| Compound | Space group | System | Method | Remark | Result |
|---|---|---|---|---|---|
| Ni$_5$GeO$_{10}$B$_2$ | C2/c, #15 | - | r²SCAN+U | - | density 5.46 g/cm³; energy above competing phases 42 meV/atom |
| Nb2RuRh4Pt | I4/mmm | - | DFT (r2SCAN) | - | formation energy -0.55 eV/atom |
| AlInSe$_2$S | Cc, #9 | - | r²SCAN+rVV10 | - | density 4.22 g/cm³; cohesive energy 3.85 eV/atom |
| BaNiTe3 | Pm-3m | - | DFT (r2SCAN) | - | volume 29.1 Å³/atom |
| Al$_8$Pd$_3$CoFe$_4$ | I4/mmm, #139 | - | r²SCAN+rVV10 | - | volume 12.9 Å³/atom |
| BiNbSbSe6 | P-1 | - | DFT (r2SCAN) | - | theoretical band gap 0.84 eV |
| Tm$_2$Sr$_3$Si$_5$ | P2$_1$/m, #11 | - | DFT (r2SCAN) | 4f moments left out; the magnetic order is undecided | largest atomic moment 0.09 μB; magnetisation 0.02 T; size of the spin polarisation at Fermi level 10 % |
| Zr$_2$P$_3$NO$_{13}$ | Cc, #9 | - | hybrid DFT (HSE06) | - | theoretical least direct gap 3.02 eV; theoretical band gap with spin-orbit coupling 3.01 eV |
| Cs$_4$CNBr$_3$ | R3m, #160 | (21$\bar{3}$1) surface | DFT (r2SCAN) | - | surface energy 0.15 J/m2 |
| Sn$_2$AlCu | P2$_1$, #4 | - | DFT (r2SCAN) | - | formation energy -0.06 eV/atom |
| V$_5$La$_2$Sb$_3$ | Amm2, #38 | - | PET-OMat, harmonic, on a structure that the potential relaxed and DFT didn't | - | lowest optical phonon at Γ (negative if imaginary) by a learned potential 24 cm⁻¹; highest phonon at Γ without the LO shift by a learned potential 304 cm⁻¹; lowest phonon among the waves that double the cell (negative if imaginary) by a learned potential 11 cm⁻¹; most imaginary phonon (negative, or 0 if there is none) by a learned potential 0 cm⁻¹; top of the phonon spectrum by a learned potential 306 cm⁻¹; mean phonon frequency by a learned potential 156 cm⁻¹ |
| VSr$_2$O$_4$F | Pna2$_1$, #33 | - | DFT (r2SCAN) | - | formation energy -3.29 eV/atom |
| AlRuO3 | C2/m | - | DFT (r2SCAN) | the magnetic order is undecided | net magnetic moment 0.00 μB/atom |
| Co$_3$AsP | P4/nmm, #129 | - | r²SCAN+rVV10 | - | volume 13.5 Å³/atom |
| MgLaBaF$_7$ | P2$_1$/c, #14 | no spin | r²SCAN+U | - | volume 14.3 Å³/atom |
| CsAgCuF6 | C2/c | - | r²SCAN+rVV10 | - | formation energy -1.96 eV/atom |
| BiSr$_6$NaPo$_6$Te$_2$ | Fm$\bar{3}$m, #225 | - | r²SCAN+rVV10 | - | density 6.19 g/cm³; energy above competing phases 19 meV/atom; cohesive energy 3.67 eV/atom |
| Sc$_3$Se$_5$ | C2/m, #12 | - | PET-MAD, harmonic, on a structure that the potential relaxed and DFT didn't | - | lowest optical phonon at Γ (negative if imaginary) by a learned potential 34 cm⁻¹; highest phonon at Γ without the LO shift by a learned potential 285 cm⁻¹; lowest phonon among the waves that double the cell (negative if imaginary) by a learned potential 18 cm⁻¹; most imaginary phonon (negative, or 0 if there is none) by a learned potential 0 cm⁻¹; top of the phonon spectrum by a learned potential 295 cm⁻¹; mean phonon frequency by a learned potential 154 cm⁻¹ |
| Al$_4$Ni$_3$Mn | R$\bar{3}$m, #166 | - | DFT (r2SCAN) | - | formation energy -0.43 eV/atom |
| TcMn$_2$O$_6$ | P$\bar{3}$1m, #162 | - | hybrid DFT (HSE06) | - | formation energy -1.60 eV/atom |
| Al$_2$Tc | I4/mmm, #139 | (0 0 1) surface | DFT (r2SCAN) | - | work function 3.53 eV |
| Cu$_2$C | Pnnm, #58 | - | DFT (r2SCAN) | - | volume 10.7 Å³/atom |
| MoSnMg$_2$Se$_6$ | P2$_1$/m, #11 | - | r²SCAN+rVV10 | - | theoretical band gap 0.00 eV |
| Ni$_2$V$_3$Ge | Fd$\bar{3}$m, #227 | - | DFT (r2SCAN) | - | largest atomic moment 1.27 μB; magnetisation 0.78 T; size of the spin polarisation at Fermi level 5 %; lead of parallel spins over the best other order 20 meV per magnetic atom |